Li<sub>3</sub>Mg<sub>5</sub>GeSb<sub>3</sub> (space group R3m, no. 160)
functional: DFT (r2SCAN)
average Bader volume of Li: 4.0 Å³
average Bader volume of Mg: 7.8 Å³
average Bader volume of Ge: 54.0 Å³
average Bader volume of Sb: 59.4 Å³

LaCuIn2 (space group I4/mmm)
functional: DFT (r2SCAN)
average Bader volume of La: 22.5 Å³
average Bader volume of Cu: 18.1 Å³
average Bader volume of In: 27.3 Å³

C15H14N4O (space group P-1)
functional: r²SCAN+rVV10
average Bader volume of C: 9.5 Å³
average Bader volume of H: 5.7 Å³
average Bader volume of O: 13.4 Å³
average Bader volume of N: 16.8 Å³

Mn<sub>2</sub>FeO<sub>5</sub> (space group Cmcm, no. 63)
functional: r²SCAN+U
average Bader volume of Mn: 7.4 Å³
average Bader volume of Fe: 8.2 Å³
average Bader volume of O: 13.0 Å³

C<sub>5</sub>H<sub>5</sub>N<sub>2</sub>NaO<sub>4</sub> (space group P-1, no. 2)
functional: r²SCAN+rVV10
average Bader volume of Na: 8.4 Å³
average Bader volume of C: 9.3 Å³
average Bader volume of O: 17.1 Å³
average Bader volume of N: 14.1 Å³
average Bader volume of H: 4.2 Å³

La<sub>8</sub>Ru<sub>2</sub>In (space group C2/m, no. 12)
functional: DFT (r2SCAN)
average Bader volume of La: 29.8 Å³
average Bader volume of Ru: 32.0 Å³
average Bader volume of In: 47.0 Å³

Cu2InGaSe4 (space group I-42m)
functional: DFT (r2SCAN)
average Bader volume of Cu: 15.4 Å³
average Bader volume of In: 21.0 Å³
average Bader volume of Ga: 15.1 Å³
average Bader volume of Se: 29.5 Å³

Ca<sub>3</sub>(SeO<sub>4</sub>)(TeO<sub>3</sub>)<sub>2</sub> (space group P2<sub>1</sub>, no. 4)
functional: DFT (r2SCAN)
average Bader volume of Ca: 12.3 Å³
average Bader volume of Te: 21.0 Å³
average Bader volume of Se: 8.2 Å³
average Bader volume of O: 16.3 Å³

AgAlTe2 (space group I-42d)
functional: r²SCAN+rVV10
average Bader volume of Ag: 25.0 Å³
average Bader volume of Al: 8.5 Å³
average Bader volume of Te: 43.8 Å³

CaBi2IrO8 (space group Cmmm)
functional: DFT (r2SCAN)
average Bader volume of Ca: 11.5 Å³
average Bader volume of Bi: 14.8 Å³
average Bader volume of Ir: 11.2 Å³
average Bader volume of O: 14.0 Å³

Sc<sub>2</sub>RuGe (space group P4/mmm, no. 123)
functional: DFT (r2SCAN)
average Bader volume of Sc: 10.7 Å³
average Bader volume of Ru: 24.3 Å³
average Bader volume of Ge: 24.1 Å³

BaOsF<sub>6</sub> (space group R-3, no. 148)
functional: DFT (r2SCAN)
average Bader volume of Ba: 23.0 Å³
average Bader volume of Os: 11.7 Å³
average Bader volume of F: 13.4 Å³

AcZrAsO<sub>2</sub> (space group Cmcm, no. 63)
functional: DFT (r2SCAN)
average Bader volume of Ac: 21.5 Å³
average Bader volume of Zr: 12.6 Å³
average Bader volume of As: 29.4 Å³
average Bader volume of O: 14.1 Å³

CsKUS3 (space group C2/c)
functional: r²SCAN+rVV10
average Bader volume of Cs: 40.8 Å³
average Bader volume of K: 22.4 Å³
average Bader volume of U: 23.3 Å³
average Bader volume of S: 38.2 Å³

Yb<sub>2</sub>OsB<sub>6</sub> (space group Pbam, no. 55)
functional: DFT (r2SCAN)
average Bader volume of Yb: 12.4 Å³
average Bader volume of Os: 15.7 Å³
average Bader volume of B: 8.8 Å³

SrIn2(P2O7)2 (space group C2/c)
functional: DFT (r2SCAN)
average Bader volume of Sr: 17.1 Å³
average Bader volume of In: 11.5 Å³
average Bader volume of P: 2.8 Å³
average Bader volume of O: 15.6 Å³

RbMnIBr<sub>2</sub> (space group P2<sub>1</sub>/m, no. 11)
functional: r²SCAN+U+rVV10
average Bader volume of Rb: 29.0 Å³
average Bader volume of Mn: 14.6 Å³
average Bader volume of I: 53.7 Å³
average Bader volume of Br: 39.8 Å³

K<sub>14</sub>Cd<sub>9</sub>Tl<sub>21</sub> (space group P-62m, no. 189)
functional: DFT (r2SCAN)
average Bader volume of K: 26.0 Å³
average Bader volume of Cd: 26.2 Å³
average Bader volume of Tl: 43.0 Å³

CaPd<sub>6</sub>Bi<sub>2</sub> (space group P-3m1, no. 164)
functional: DFT (r2SCAN)
average Bader volume of Ca: 13.3 Å³
average Bader volume of Pd: 18.6 Å³
average Bader volume of Bi: 22.4 Å³

Y<sub>6</sub>Fe<sub>2</sub>Cu (space group Immm, no. 71)
functional: DFT (r2SCAN)
average Bader volume of Y: 22.2 Å³
average Bader volume of Fe: 28.0 Å³
average Bader volume of Cu: 36.1 Å³

HfAs<sub>2</sub>O<sub>7</sub> (space group P2<sub>1</sub>/c, no. 14)
functional: DFT (r2SCAN)
average Bader volume of Hf: 9.9 Å³
average Bader volume of As: 7.7 Å³
average Bader volume of O: 17.4 Å³

YbMo<sub>6</sub>Se<sub>8</sub> (space group R-3, no. 148)
functional: DFT (r2SCAN)
average Bader volume of Yb: 17.1 Å³
average Bader volume of Mo: 14.2 Å³
average Bader volume of Se: 26.3 Å³

Y2Pd2Ge3 (space group Cmcm)
functional: DFT (r2SCAN)
average Bader volume of Y: 15.7 Å³
average Bader volume of Pd: 19.3 Å³
average Bader volume of Ge: 21.3 Å³

Ag<sub>2</sub>TaBr<sub>8</sub> (space group P2/m, no. 10)
functional: r²SCAN+rVV10
average Bader volume of Ag: 19.1 Å³
average Bader volume of Ta: 12.2 Å³
average Bader volume of Br: 33.4 Å³